## Nb at the [1-10] Σ11 (332) symmetric tilt grain boundary in bcc Mo, substitutional at a Mo site 1.9 Å from the GB plane, one solute per 0.93 nm²
DFT (r2SCAN) results
remark: this method missed its lab check
E_seg relative to a substitutional site in bulk Mo (negative if bound): 0.25 eV